Calculations on ordered Ge₀.₅Si₂.₅C in No. 25 (+3.6% [100] uniaxial strain, lateral dimensions fixed) with GFN1-xTB (tight binding) yield a calculated band gap Eg of 0.33 eV.

With DFT-PBEsol, we obtain for W3NbMo2Ru3Ni3 in P-1 a B0 of 286 GPa.

Measurements on unstrained TiMgO3 (geikielite (hexagonal), R-3) find a refractive index of 2.19 (mean index). Calculations on TiMgO₃ in No. 63 (using the MgGeO₃ cell parameters) with HSE06+BSE yield an Eb (lowest direct exciton) of 0.549 eV and an index of refraction at 589 nm (excitons included) of 2.401.

With DFT (r2SCAN), we obtain for TaHf₃CN₃ in No. 156 an electron-phonon resistivity at 300 K of 50.4 uOhm cm.